r2SCAN gives Mn4V5Ti [P4/mmm] a shortest V–Mn distance of 2.57 Å and a shortest Ti–V distance of 2.72 Å.

r2SCAN gives manganese aluminum [Pnma] a shortest Mn–Al distance of 2.60 Å.

r2SCAN+rVV10 gives Bi2YbCaRb2 [P-4m2] a shortest Ca–Bi distance of 3.20 Å, a shortest Yb–Bi distance of 3.20 Å and a shortest Rb–Bi distance of 3.75 Å.

r2SCAN+rVV10 predicts that TcAg3I2Cl6 [C2/m] has a shortest Tc–Cl distance of 2.34 Å, a shortest Ag–I distance of 2.75 Å and a shortest Ag–Cl distance of 2.80 Å.

r2SCAN+rVV10 predicts that CsSb2Cl7 [P-1] has a shortest Sb–Cl distance of 2.42 Å and a shortest Cs–Cl distance of 3.44 Å.

r2SCAN gives Al5Ba5P [P-6m2] a NN Al–Al separation of 2.70 Å, a shortest Ba–P distance of 3.43 Å and a shortest Ba–Al distance of 3.44 Å.

r2SCAN predicts that Ni5CoV2 [Pbam] has a shortest V–Co distance of 2.45 Å and a NN Ni–Ni separation of 2.48 Å.

r2SCAN predicts that Zn2Rh3Ca [P6/mmm] has a shortest Rh–Zn distance of 2.53 Å and a shortest Ca–Zn distance of 3.12 Å.

r2SCAN predicts that AlAgBaGe2 [I-4m2] has a NN Ge–Ge separation of 2.61 Å, a shortest Ag–Ge distance of 2.69 Å, a shortest Al–Ge distance of 2.69 Å and a shortest Ba–Ge distance of 3.48 Å.

r2SCAN+U gives Cu2Mg3As3O12 [C2/c] a shortest As–O distance of 1.68 Å, a shortest Cu–O distance of 1.88 Å and a shortest Mg–O distance of 2.04 Å.

r2SCAN gives InZr3C2 MAX phase a shortest Zr–C distance of 2.26 Å and a shortest Zr–In distance of 3.18 Å.

r2SCAN+U+rVV10 gives RhMn2O6 [P-31m] a shortest Mn–O distance of 1.91 Å and a shortest Rh–O distance of 1.99 Å.